DFT results

When triclinic C12H7Br3O (P-1, triclinic) is calculated with r²SCAN+rVV10, the elastic constant (C44) is 6.0 GPa, the elastic constant (C55) is 5.6 GPa, the elastic constant (C66) is 8.9 GPa, the elastic constant (C14) is -0.1 GPa, the elastic constant (C15) is -0.3 GPa and the elastic constant (C16) is -3.3 GPa.
We ran r²SCAN on HfTiMn2Ir2Al2 (P-4m2) and found that its elastic constant (C11) is 284 GPa, its elastic constant (C12) is 57.8 GPa, its elastic constant (C13) is 148 GPa, its elastic constant (C33) is 198 GPa, its elastic constant (C44) is 118 GPa and its elastic constant (C66) is 37.1 GPa.